Calculated properties

(010)-oriented Ga2InAs3 surface (Imm2, #44), 6.1 Å thick film / DFT-LDA / calculated band gap 0.0 eV
(10-10)-oriented GaCoHf surface (P-62m, #189), 6.0 Å thick film / GGA-PBEsol / mean distance to the nearest neighbour 2.481 Å / distance between the film's outermost nuclei 4.418 Å / shortest distance between two atoms 2.379 Å
Os2CsO6 (I41/amd, #141), neutral vacant O site (Va_{O}), 36-atom supercell, elemental reference states / PW91 (remark: doubtful: it includes the strain energy of another functional's geometry) / formation energy 2.9 eV
(101)-oriented CuO surface (P42/mmc, #131), 7.7 Å thick film / GGA-PBE / surface energy 0.6 J/m2
(111)-oriented fluorite CdF2 surface, 12.7 Å thick film / GGA-PBEsol / ionization energy 8.3 eV; vs lab value: CdF2 (Fm-3m): ionisation energy = 11.7 eV (photoemission threshold, UPS)
cryolite-type ScNa3Cl6, Zr substituting for Sc (Zr_{Sc}), site fraction 1/4 / PET-OMat-S (machine-learned potential) / substitution energy 1.6 eV
wilkmanite (Ni3Se4), (001) facet, 10.5 Å thick film / r²SCAN / surface energy 0.9 J/m2
(010)-oriented ZnSiPAs surface (Cc, #9), 3.9 Å thick film / AM05 / electron affinity 4.2 eV
ordered W0.25Mo0.75Te2 (Pmm2, #25), neutral vacant Te site (Va_{Te}) (site 2 of 4), 24-atom supercell, elemental reference states / rev-vdW-DF2 / formation energy 2.9 eV
ordered Sn0.25Ge0.75 (P3m1, #156) / optB88-vdW / density of states within about 0.4 eV of the Fermi level 0.132 states/eV per atom
(001)-oriented Bi2Sn2Ni3 surface (C2/m, #12), 5.2 Å thick film / DFT-LDA / calculated band gap 0.0 eV
(111)-oriented Cu2Co surface (Fm-3m, #225), 12.8 Å thick film / GGA-PBE (remark: doubtful: the cells may differ in a second way, such as a distortion that only some of them made, so their differences needn't come from the stated change) / work function 4.1 eV
ordered Ga0.4In0.6As (Cm, #8), Zn substituting for In (Zn_{In}) (site 3 of 3), site fraction 1/9 / r²SCAN / lattice constant a 7.224 Å / lattice constant b 4.172 Å / lattice constant c 17.23 Å / mean distance from the doped site to its 4 nearest neighbours 2.446 Å / change in volume per atom -1.896 %
ordered Si0.75Ge0.25O2 (P-4m2, #115) / GGA-PBE / formation energy -2.5 eV/atom
(100)-oriented ordered Ga0.2Al0.8P surface (I-4, #82), 13.1 Å thick film / GGA-PBE / electron affinity 4.7 eV
B20 CoSi (P213, #198), neutral interstitial B atom (B_{i}), supercell size: 32 atoms, chemical potential limit: Co-rich / GGA-PBEsol (remark: doubtful: it includes the strain energy of another functional's geometry) / formation energy 2.9 eV
VScSi2 (Pmn21, #31) / WC (remark: doubtful: it includes the strain energy of another functional's geometry) / formation energy -0.7 eV/atom
GaIn5Se4S2 (Cm, #8), 2D form, layer number N = 1 / r2SCAN+D3(BJ) / electron affinity 4.3 eV
ordered W0.5Mo0.5Se2 (P-6m2, #187), Sb substituting for Mo (Sb_{Mo}), biaxial ε∥ = -1.6% on (0001), doping level 1/4 / PBE+D3(BJ) / lattice constant a 3.227 Å / lattice constant c 13.05 Å / mean distance from the doped site to its 6 nearest neighbours 2.721 Å / change in volume per atom 1.704 %
Ta2N (P-3m1), (10-10) surface, 5.4 Å film / GGA-PBE / surface energy 3.0 J/m2
ordered GaSe0.625S0.375 (Cm, #8), 2D form, layer number N = 1 / revPBE+D3 / calculated band gap 2.4 eV
ordered Mg0.5Zn0.5O (Cm, #8), Cu substituting for Zn (Cu_{Zn}) (site 2 of 3), site fraction 1/9 / GGA-PBEsol / lattice constant a 11.69 Å / lattice constant b 3.265 Å / lattice constant c 7.662 Å / mean distance from the doped site to its 4 nearest neighbours 1.987 Å / change in volume per atom -0.115 %
MnP-type PtGe (Pnma), (001) surface, 6.1 Å film / optB88-vdW / calculated band gap 0.0 eV; vs lab value: bulk PtGe (B31, Pnma): band gap = 0 eV (a metal, no gap)
Au2Cu2InSn (I4mm), (100) surface, 4.0 Å film / GGA-PBE / work function 4.4 eV